[MACE-MPA-0 (machine-learned potential)] MnFe8Co3Pd4 (P4mm): elastic tensor component C44 = 104.2 GPa, Poisson's ratio (Hill) = 0.326, polycrystalline longitudinal elastic wave velocity vl = 5.119 km s⁻¹, polycrystalline transverse sound velocity = 2.603 km s⁻¹, Debye temperature from elastic wave velocities = 370.9 K